Computed values

With GGA-PBEsol, we obtain for Zn6Pt3Sr2 (P-62m, no. 189) (remark: without LO-TO splitting) a highest Γ-point phonon frequency of 217 cm^-1.
Calculations on Cu2Pt3Co (Pmm2, no. 25) with PET-OMat-S (machine-learned potential) (remark: without LO-TO splitting) yield a highest Γ-point phonon frequency of 239 cm^-1.